Computed values

| compound | space group | system | functional | remark | result |
|---|---|---|---|---|---|
| Nb6FeRh | Pm-3 | neutral Fe-on-Rh antisite, 32-atom cell | HSE06 hybrid DFT | - | density of states within about 0.4 eV of the Fermi energy 0.505 states/eV per atom |
| Hf2ZrTaS8 | P2/m | - | HSE06+D3(BJ) | - | density of states within about 0.4 eV of the Fermi energy 0.201 states/eV per atom |
| HfTiAl2 | P4/mmm | - | BEEF-vdW | - | density of states within about 0.4 eV of the Fermi energy 0.815 states/eV per atom |
| monoclinic ZrTiTe4 | No. 10 | Ag dopant on a Zr site, 1/4 substitution | SCAN+rVV10 | - | density of states within about 0.4 eV of the Fermi energy 0.427 states/eV per atom |
| orthorhombic FePt3Ni12 | No. 69 | - | DFT (PBEsol) | - | density of states within about 0.4 eV of the Fermi energy 1.341 states/eV per atom; near-EF spin polarization -49.88 %; largest single-site spin moment (m_max) 2.944 μ_B |
| hexagonal Ba3MnN3 | No. 176 | Sr dopant on a Ba site, 1/12 substitution | r2SCAN meta-GGA | doubtful: the cells may be in different spin or electronic states, so their differences needn't come from the stated change | density of states within about 0.4 eV of the Fermi energy 0.346 states/eV per atom; near-EF spin polarization 68.73 %; total magnetic moment per cell 4.005 μ_B; largest single-site spin moment (m_max) 1.164 μ_B |
| Ta4Al3 | P6/mmm | neutral N interstitial, 28-atom cell | HSE06 hybrid DFT | - | density of states within about 0.4 eV of the Fermi energy 0.519 states/eV per atom |
| D022 NbPd3 | No. 139 | Hf dopant on a Pd site (site 1 of 2), 1/27 substitution | r2SCAN-L | - | density of states within about 0.4 eV of the Fermi energy 0.569 states/eV per atom |
| cubic ZrNi4Cu | No. 216 | neutral Zr-on-Cu antisite defect, calculated in a cell of 24 atoms | r2SCAN meta-GGA | - | density of states within about 0.4 eV of the Fermi energy 0.642 states/eV per atom |
| NbWS4 | P1 | neutral H interstitial, 36-atom cell | optB88-vdW | - | density of states within about 0.4 eV of the Fermi energy 0.398 states/eV per atom |
| Pt5SSe8Te | P3m1 | - | MS-PBEl | - | density of states within about 0.4 eV of the Fermi energy 0.252 states/eV per atom |
| HfZrSbAs | P63mc | Ta substituting for Zr, 1 in 8 | HSE06 hybrid DFT | - | density of states within about 0.4 eV of the Fermi energy 0.231 states/eV per atom |
| ZrV2Te6 | - | P substituting for Te (next to 2 V and 1 Zr) in a sheet, 1 in 18 | r2SCAN meta-GGA | - | density of states within about 0.4 eV of the Fermi energy 0.479 states/eV per atom; largest single-site spin moment (m_max) 1.724 μ_B |
| tetragonal Zr3Pd2Zn | No. 99 | neutral Pd monovacancy (14-fold site), calculated in a cell of 24 atoms | HSE06 hybrid DFT | - | density of states within about 0.4 eV of the Fermi energy 0.628 states/eV per atom |
| cubic HfFeCoGa | No. 216 | Ir dopant on a Co site, 1/8 substitution | DFT (PBEsol) | - | density of states within about 0.4 eV of the Fermi energy 0.459 states/eV per atom |
| tetragonal RhPtCu6 | No. 123 | Pd dopant on a Rh site, 1/4 substitution | DFT (PBEsol) | - | density of states within about 0.4 eV of the Fermi energy 0.651 states/eV per atom |